DFT results

HSE06 on r2SCAN geometries predicts that an In atom (bonded to 4 O; to 5 O without the defect; 1.93 Å from the defect) at an O vacancy (charge 0; the missing O was bonded to 1 In, 1 Ga and 1 Zn; nearest metals Zn at 1.4 Å, Ga at 1.7 Å, In at 1.9 Å, Zn at 2.8 Å and Zn at 3.4 Å) in InGaZnO4 in a low-density amorphous state at 5.53 g/cm³ (remark: such values missed their lab check, which had only other elements; a learned potential made the glass) has a ¹¹⁵In C_Q of -153 MHz.
HSE06 on r2SCAN geometries gives an In atom (bonded to 6 O at 2.10 to 2.30 Å) in a-InGaO (In:Ga = 3:1) (defect-free, quenched sample 4) (remark: such values missed their lab check, which had only other elements; a learned potential made the glass; the sign means little, as η is near 1) a ¹¹⁵In C_Q of 210 MHz.
r²SCAN gives an In atom (bonded to 5 O at 2.02 to 2.18 Å) in a-InZnO (In:Zn = 1:1) (defect-free, quenched sample 1) (remark: such values missed their lab check, which had only other elements; a learned potential made the glass) a ¹¹⁵In C_Q of 147 MHz and a ηQ of 0.43.
LAK on r2SCAN geometries gives an In atom (bonded to 6 O; 2.60 Å from the defect) at interstitial H (charge -1; as a hydroxyl; nearest metals In at 2.5 Å, In at 2.6 Å, In at 2.6 Å, In at 2.7 Å and Zn at 3.4 Å) in a-InGaZnO (In:Ga:Zn = 5:1:3) (remark: such values missed their lab check, which had only other elements; a learned potential made the glass; it may ionize in a larger cell; metals trap two of the electrons, and in HSE06 such forms are almost never as stable as charge +1; includes a lasting rearrangement of the glass) a ¹¹⁵In C_Q of -169 MHz.
HSE06 on r2SCAN geometries predicts that an In atom (bonded to 5 O; to 7 O without the defect; 2.38 Å from the defect) at interstitial H (charge -1; as a hydroxyl; nearest metals In at 2.4 Å, In at 2.5 Å, In at 2.6 Å, In at 2.8 Å and In at 3.1 Å) in amorphous In2O3 (remark: such values missed their lab check, which had only other elements; a learned potential made the glass; the structure isn't a minimum in HSE06; metals trap two of the electrons, and in HSE06 such forms are almost never as stable as charge +1; includes a lasting rearrangement of the glass) has a ¹¹⁵In C_Q of -201 MHz.
HSE06 on r2SCAN geometries predicts that an In atom (bonded to 6 O at 2.08 to 2.42 Å) in amorphous In-Ga-Zn oxide (In:Ga:Zn = 2:1:1) (defect-free, quenched sample 2) (remark: such values missed their lab check, which had only other elements; a learned potential made the glass) has a ¹¹⁵In C_Q of 300 MHz.
r²SCAN gives an In atom (bonded to 6 O; to 5 O without the defect; 3.17 Å from the defect) at interstitial H (charge -1; as H on metal; nearest metals Ga at 1.7 Å, In at 1.9 Å, In at 3.0 Å, Ga at 3.0 Å and In at 3.2 Å) in amorphous In-Ga-Zn oxide (In:Ga:Zn = 2:1:2) (remark: such values missed their lab check, which had only other elements; a learned potential made the glass; usually not the lowest form at this charge) a ¹¹⁵In C_Q of -242 MHz and a ηQ of 0.62.
LAK on r2SCAN geometries predicts that an In atom (neighbours O at 2.06, 2.08, 2.12, 2.12 and 2.62 Å; nearest metal Zn at 3.00 Å; 2.59 Å from the defect) at an O vacancy (charge +2; the missing O was bonded to 2 In and 1 Zn; nearest metals In at 2.6 Å, In at 2.6 Å, Zn at 2.9 Å, Ga at 3.1 Å and In at 3.5 Å) in a-InGaZnO (In:Ga:Zn = 3:1:1) (remark: such values missed their lab check, which had only other elements; a learned potential made the glass; includes a lasting rearrangement of the glass) has a ¹¹⁵In C_Q of 420 MHz and a ηQ of 0.27.
r²SCAN predicts that an In atom (bonded to 5 O; 2.88 Å from the defect) at an O vacancy holding one H (charge -1; as H on metal; the missing O was bonded to 1 In, 1 Ga and 1 Zn; nearest metals Ga at 1.4 Å, In at 1.8 Å, Zn at 2.2 Å, In at 3.2 Å and Zn at 3.3 Å) in a-InGaZnO (In:Ga:Zn = 4:2:3) (remark: such values missed their lab check, which had only other elements; a learned potential made the glass; it may ionize in a larger cell; metals trap two of the electrons, and in HSE06 such forms are almost never as stable as charge +1) has a ¹¹⁵In C_Q of -113 MHz and a ηQ of 0.78.
HSE06 on r2SCAN geometries gives an In atom (bonded to 5 O and 1 H; to 5 O without the defect; 2.13 Å from the defect) at interstitial H (charge -1; as H on metal; nearest metals Ga at 1.7 Å, In at 2.1 Å, In at 2.4 Å, Zn at 2.8 Å and In at 3.0 Å) in a-InGaZnO (In:Ga:Zn = 1:2:1) (remark: such values missed their lab check, which had only other elements; a learned potential made the glass; usually not the lowest form at this charge; includes a lasting rearrangement of the glass; the sign means little, as η is near 1) a ¹¹⁵In C_Q of -229 MHz.
HSE06 on r2SCAN geometries predicts that an In atom (with a share of the trapped electrons; neighbours O at 2.10, 2.24 and 2.34 Å; nearest metal Zn at 2.96 Å; 3.68 Å from the defect) at interstitial H (charge -1; as a hydroxyl; nearest metals Zn at 2.4 Å, Zn at 2.4 Å, In at 2.6 Å, In at 2.7 Å and In at 2.9 Å) in amorphous In-Ga-Zn oxide (In:Ga:Zn = 3:1:2) (remark: such values missed their lab check, which had only other elements; a learned potential made the glass; the structure isn't a minimum in HSE06; it may ionize in a larger cell; metals trap two of the electrons, and in HSE06 such forms are almost never as stable as charge +1; includes a lasting rearrangement of the glass) has a ¹¹⁵In C_Q of 319 MHz and a ηQ of 0.60.
HSE06 on r2SCAN geometries predicts that an In atom (with a share of the trapped electrons; neighbours O at 2.09, 2.19, 2.29 and 2.38 Å; nearest metal In at 2.87 Å; 1.55 Å from the defect) at an O vacancy (charge 0; the missing O was bonded to 2 In and 1 Ga; nearest metals In at 1.6 Å, In at 1.8 Å, Ga at 2.2 Å, Ga at 3.6 Å and Ga at 3.7 Å) in amorphous In-Ga oxide (In:Ga = 1:1) (remark: such values missed their lab check, which had only other elements; a learned potential made the glass) has a ¹¹⁵In C_Q of -288 MHz and a ηQ of 0.42.
HSE06 on r2SCAN geometries predicts that an In atom (bonded to 5 O; 3.93 Å from the defect) at an O vacancy holding one H (charge -1; as H on metal; the missing O was bonded to 1 In and 3 Zn; nearest metals Zn at 1.8 Å, Zn at 2.2 Å, In at 2.3 Å, Zn at 2.5 Å and Zn at 3.1 Å) in a-InZnO (In:Zn = 1:5) (remark: such values missed their lab check, which had only other elements; a learned potential made the glass; it may ionize in a larger cell; metals trap two of the electrons, and in HSE06 such forms are almost never as stable as charge +1) has a ¹¹⁵In C_Q of 239 MHz.
HSE06 on r2SCAN geometries predicts that an In atom (bonded to 5 O at 2.04 to 2.20 Å) in a-InGaZnO (In:Ga:Zn = 1:3:2) (defect-free, quenched sample 2) (remark: such values missed their lab check, which had only other elements; a learned potential made the glass) has a ¹¹⁵In C_Q of -239 MHz.
r²SCAN predicts that an In atom (bonded to 5 O; 2.97 Å from the defect) at an O vacancy holding two H (charge 0; as two H on metals; the missing O was bonded to 4 In; nearest metals In at 2.1 Å, In at 2.2 Å, In at 2.3 Å, In at 2.3 Å and In at 3.4 Å) in a-InGaZnO (In:Ga:Zn = 10:1:1) (remark: such values missed their lab check, which had only other elements; a learned potential made the glass) has a ¹¹⁵In C_Q of 177 MHz and a ηQ of 0.79.
LAK on r2SCAN geometries predicts that an In atom (bonded to 6 O; 3.97 Å from the defect) at interstitial H (charge -1; as a hydroxyl; nearest metals Ga at 2.5 Å, Zn at 2.7 Å, In at 2.7 Å, Zn at 3.1 Å and In at 3.2 Å) in a-InGaZnO (In:Ga:Zn = 4:1:1) (remark: such values missed their lab check, which had only other elements; a learned potential made the glass; it may ionize in a larger cell; metals trap two of the electrons, and in HSE06 such forms are almost never as stable as charge +1) has a ¹¹⁵In C_Q of -230 MHz.
r2SCAN with semicore states gives an In atom (bonded to 5 O at 2.07 to 2.19 Å) in a-InGaZnO (In:Ga:Zn = 1:1:2) (defect-free, quenched sample 3) (remark: such values missed their lab check, which had only other elements; a learned potential made the glass) a ¹¹⁵In C_Q of 293 MHz.
LAK on r2SCAN geometries predicts that an In atom (bonded to 6 O at 2.09 to 2.52 Å) in amorphous In-Zn oxide (In:Zn = 1:2) (defect-free, quenched sample 1) (remark: such values missed their lab check, which had only other elements; a learned potential made the glass) has a ¹¹⁵In C_Q of 310 MHz.